Computed values

At the hybrid DFT (HSE06) level, a vacant O site with F introduced at the defect near the boundary between HfO₂ and (001)-oriented Si (6.5 Å into the amorphous HfO2 from interface 1, the upper (001) face of Si against HfO2) (remark: one site in one model; a lower structure may be missing; not checked against measurements) shows a binding energy of F relative to an interstitial F 6.0 Å into the amorphous HfO₂, E_F at the valence-band maximum of Si (positive = bound) of 2.25 eV and an energy gained by binding F, relative to interstitial F 6.0 Å into a-HfO₂, for E_F at the centre of the Si gap of 2.25 eV.